Computed values

cubic Sc2O3 (space group Ia-3), Mg on Sc's site next to N on O's site, charge +1, C1 symmetry, local vibrational mode: the only one, mainly a stretch of O-N by DFT (r2SCAN) (remark: its lab check passed, but had no case like this) → harmonic frequency ω 983 1/cm, harmonic frequency ω with nitrogen-15 substituted for the defect's nitrogen-14 atom 965 1/cm, ω_harm (¹⁶O→¹⁸O, one O at 1.41 Å from defect N) 959 1/cm